C22H22MnN8O6S2 (space group P-1, no. 2) by r2SCAN+rVV10 -> absolute difference between majority- and minority-spin VBM energies 1.81 eV, spin splitting between the conduction band edges 0.01 eV
CsNaPaCl6 (space group P-31c, no. 163) by r2SCAN+rVV10 -> absolute difference between majority- and minority-spin VBM energies 3.25 eV, spin splitting between the conduction band edges 0.34 eV
LiCe2GaS5 (space group Cmc2_1, no. 36) by DFT (r2SCAN) -> absolute difference between majority- and minority-spin VBM energies 1.16 eV, spin splitting between the conduction band edges 0.18 eV
CaCuMgF6 (space group C2/c, no. 15) by r2SCAN+U -> absolute difference between majority- and minority-spin VBM energies 0.55 eV, spin splitting between the conduction band edges 2.98 eV
NaBaCrF6 (space group P312, no. 149) by r2SCAN+U -> absolute difference between majority- and minority-spin VBM energies 2.31 eV, spin splitting between the conduction band edges 0.89 eV
LaAg6F12 (space group R-3) by DFT (r2SCAN) -> absolute difference between majority- and minority-spin VBM energies 0.28 eV, spin splitting between the conduction band edges 2.31 eV
K3Na2HgF9 (space group P-3m1) by DFT (r2SCAN) -> absolute difference between majority- and minority-spin VBM energies 0.10 eV, spin splitting between the conduction band edges 4.59 eV
EuZnIO6 (space group P312, no. 149) by DFT (r2SCAN) -> absolute difference between majority- and minority-spin VBM energies 0.19 eV, spin splitting between the conduction band edges 2.68 eV
Sr2Cu3O4Cl2 (space group I4/mmm, no. 139) by r2SCAN+U -> absolute difference between majority- and minority-spin VBM energies 0.58 eV, spin splitting between the conduction band edges 0.03 eV
C24H24MnN2O8 (space group P-1, no. 2) by r2SCAN+rVV10 -> absolute difference between majority- and minority-spin VBM energies 1.77 eV, spin splitting between the conduction band edges 0.01 eV
NaPuMoO4(SO4) (space group I-4, no. 82) by r2SCAN+U -> absolute difference between majority- and minority-spin VBM energies 2.35 eV, spin splitting between the conduction band edges 0.56 eV
Rb2PuHCl6 (space group P-1, no. 2) by r2SCAN+U -> absolute difference between majority- and minority-spin VBM energies 1.55 eV, spin splitting between the conduction band edges 1.65 eV
KYb(SO4)2 (space group P-1) by DFT (r2SCAN) -> absolute difference between majority- and minority-spin VBM energies 0.03 eV, spin splitting between the conduction band edges 6.02 eV
KCuPuS3 (space group Cmcm) by DFT (r2SCAN) -> absolute difference between majority- and minority-spin VBM energies 0.44 eV, spin splitting between the conduction band edges 1.32 eV
MoSi2O6 (space group C2/c, no. 15) by r2SCAN+U -> absolute difference between majority- and minority-spin VBM energies 1.75 eV, spin splitting between the conduction band edges 1.22 eV
Ba2GaWO6 (space group R-3m, no. 166) by r2SCAN+U -> absolute difference between majority- and minority-spin VBM energies 2.43 eV, spin splitting between the conduction band edges 0.40 eV